{"formula": "V6IrAs", "sg": "#200", "xc": "r2SCAN meta-GGA", "unscreened plasma frequency [eV]": 2.52, "r.m.s. Fermi speed [×10⁵ m/s]": 1.84, "ρλ [×10⁻¹⁶ Ω m²]": 15.5}
{"formula": "BaIr2In3", "sg": "Cmcm", "xc": "r2SCAN meta-GGA", "unscreened plasma frequency [eV]": 2.98, "r.m.s. Fermi speed [×10⁵ m/s]": 4.23, "ρλ [×10⁻¹⁶ Ω m²]": 25.4, "minimum unscreened plasma frequency [eV]": 2.81, "maximum plasma frequency [eV]": 3.17, "resistivity–mean free path product along the best axis [×10⁻¹⁶ Ω m²]": 22.0}
{"formula": "Ta2NbMoS8", "sg": "Pmm2", "xc": "r2SCAN+rVV10", "unscreened plasma frequency [eV]": 1.27, "r.m.s. Fermi speed [×10⁵ m/s]": 2.40, "ρλ [×10⁻¹⁶ Ω m²]": 78.2, "minimum unscreened plasma frequency [eV]": 0.14, "maximum plasma frequency [eV]": 1.66, "resistivity–mean free path product along the best axis [×10⁻¹⁶ Ω m²]": 44.9}
{"formula": "B2 ScMg", "sg": "Pm-3m", "xc": "r2SCAN meta-GGA", "unscreened plasma frequency [eV]": 4.06, "r.m.s. Fermi speed [×10⁵ m/s]": 3.79, "ρλ [×10⁻¹⁶ Ω m²]": 12.9}
{"formula": "Y8CP3S3", "sg": "#166", "xc": "r2SCAN meta-GGA", "unscreened plasma frequency [eV]": 3.29, "r.m.s. Fermi speed [×10⁵ m/s]": 5.30, "ρλ [×10⁻¹⁶ Ω m²]": 25.9, "minimum unscreened plasma frequency [eV]": 3.29, "maximum plasma frequency [eV]": 3.30, "resistivity–mean free path product along the best axis [×10⁻¹⁶ Ω m²]": 25.7}
{"formula": "Sc7Pt2Se2", "sg": "Imm2", "xc": "r2SCAN meta-GGA", "unscreened plasma frequency [eV]": 2.12, "r.m.s. Fermi speed [×10⁵ m/s]": 2.23, "ρλ [×10⁻¹⁶ Ω m²]": 26.1, "minimum unscreened plasma frequency [eV]": 0.85, "maximum plasma frequency [eV]": 3.37, "resistivity–mean free path product along the best axis [×10⁻¹⁶ Ω m²]": 10.8}
{"formula": "BaMg5Ge2", "sg": "#71", "xc": "r2SCAN meta-GGA", "unscreened plasma frequency [eV]": 1.85, "r.m.s. Fermi speed [×10⁵ m/s]": 3.60, "ρλ [×10⁻¹⁶ Ω m²]": 56.7, "minimum unscreened plasma frequency [eV]": 1.53, "maximum plasma frequency [eV]": 2.03, "resistivity–mean free path product along the best axis [×10⁻¹⁶ Ω m²]": 45.9}
{"formula": "Sr2MgIn7", "sg": "#115", "xc": "r2SCAN meta-GGA", "unscreened plasma frequency [eV]": 4.01, "r.m.s. Fermi speed [×10⁵ m/s]": 8.47, "ρλ [×10⁻¹⁶ Ω m²]": 27.6, "minimum unscreened plasma frequency [eV]": 2.28, "maximum plasma frequency [eV]": 4.64, "resistivity–mean free path product along the best axis [×10⁻¹⁶ Ω m²]": 21.4}
{"formula": "Li4Pd3", "sg": "#139", "xc": "r2SCAN meta-GGA", "unscreened plasma frequency [eV]": 6.77, "r.m.s. Fermi speed [×10⁵ m/s]": 10.2, "ρλ [×10⁻¹⁶ Ω m²]": 11.2, "minimum unscreened plasma frequency [eV]": 5.67, "maximum plasma frequency [eV]": 7.26, "resistivity–mean free path product along the best axis [×10⁻¹⁶ Ω m²]": 9.58}
{"formula": "ordered LaSb0.8As0.2", "sg": "#139", "xc": "r2SCAN+rVV10", "unscreened plasma frequency [eV]": 0.84, "r.m.s. Fermi speed [×10⁵ m/s]": 3.57, "ρλ [×10⁻¹⁶ Ω m²]": 271, "minimum unscreened plasma frequency [eV]": 0.83, "maximum plasma frequency [eV]": 0.87, "resistivity–mean free path product along the best axis [×10⁻¹⁶ Ω m²]": 261}
{"formula": "ScMgZn4", "sg": "#191", "xc": "r2SCAN meta-GGA", "unscreened plasma frequency [eV]": 5.92, "r.m.s. Fermi speed [×10⁵ m/s]": 6.73, "ρλ [×10⁻¹⁶ Ω m²]": 10.9, "minimum unscreened plasma frequency [eV]": 5.46, "maximum plasma frequency [eV]": 6.75, "resistivity–mean free path product along the best axis [×10⁻¹⁶ Ω m²]": 9.69}
{"formula": "Y2NbPt9", "sg": "#123", "xc": "r2SCAN meta-GGA", "unscreened plasma frequency [eV]": 3.10, "r.m.s. Fermi speed [×10⁵ m/s]": 4.42, "ρλ [×10⁻¹⁶ Ω m²]": 26.3, "minimum unscreened plasma frequency [eV]": 2.99, "maximum plasma frequency [eV]": 3.15, "resistivity–mean free path product along the best axis [×10⁻¹⁶ Ω m²]": 25.9}